Simulation summary

When the (001) surface of LaIrZn in Pnma (12.3 Å film) is calculated with optB88-vdW, the mean density of states in a window of roughly ±0.2 eV centred on E_F is 0.491 states/eV per atom.

We ran HSE on the (100) surface of TiNiCu2 in P4/nmm (9.2 Å film) and found that its mean density of states in a window of roughly ±0.2 eV centred on E_F is 0.387 states/eV per atom.

When a (001)-oriented surface of CaMg4Pd2 in P42/mnm (8.8 Å film) is calculated with SCAN+rVV10 (remark: doubtful), the mean density of states in a window of roughly ±0.2 eV centred on E_F is 0.538 states/eV per atom.

We ran mBEEF on a (110)-oriented surface of Sc4AgZn in P4/mmm (4.6 Å film) and found that its mean density of states in a window of roughly ±0.2 eV centred on E_F is 1.047 states/eV per atom.

When a (10-10)-oriented surface of ReB2-type RuB2 (7.5 Å film) is calculated with GGA-PBEsol (remark: doubtful), the mean density of states in a window of roughly ±0.2 eV centred on E_F is 0.304 states/eV per atom.

When a (100) film of Ni2Si (about 8 Å thick, with Pt for the outermost Ni) is calculated with GGA-PBEsol, the mean density of states in a window of roughly ±0.2 eV centred on E_F is 0.397 states/eV per atom.

We ran HSE on a (10-10)-oriented surface of V6Au in R-3 (16.1 Å film) and found that its mean density of states in a window of roughly ±0.2 eV centred on E_F is 0.665 states/eV per atom.

When a (10-10)-oriented surface of Pd6SiSb2 in P-62m (12.1 Å film) is calculated with HSE, the mean density of states in a window of roughly ±0.2 eV centred on E_F is 0.125 states/eV per atom.

When a (11-20)-oriented surface of Au2SnBi in P-6m2 (8.9 Å film) is calculated with HISS, the mean density of states in a window of roughly ±0.2 eV centred on E_F is 0.321 states/eV per atom.

We ran HSE12s on Sc3Au2Cu in P4/mmm and found that its mean density of states in a window of roughly ±0.2 eV centred on E_F is 0.502 states/eV per atom.

When a (110)-oriented surface of IrIn3 in Pnma (13.9 Å film) is calculated with vdW-DF3-opt1, the mean density of states in a window of roughly ±0.2 eV centred on E_F is 0.421 states/eV per atom.

We ran GGA-PBEsol on the (001) surface of Cs2AgF4 in I4/mmm (14.4 Å film) and found that its mean density of states in a window of roughly ±0.2 eV centred on E_F is 0.458 states/eV per atom.